1. ZnPd₂Ag (P4/mmm, No. 123), initial space group P4/mmm: hybrid DFT (HSE06) (remark: doubtful) mean Fermi velocity 10.77 10⁵ m/s
2. AgCu (Pmma, No. 51), lattice fixed to that of AgAu: hybrid DFT (HSE06) (remark: doubtful) mean Fermi velocity 12.94 10⁵ m/s
3. GaPt₂Sc (P4/mmm, No. 123): vdW-DF-cx (remark: doubtful) mean Fermi velocity 6.268 10⁵ m/s
4. MgIrSrBa (R3m, No. 160), under biaxial strain of -1.2% in the (0001) plane: OFR2 (remark: doubtful) mean Fermi velocity 3.218 10⁵ m/s